Calculated properties

When KCaSb [F-43m] is calculated with DFT (r2SCAN), the volume is 39.1 A^3/atom.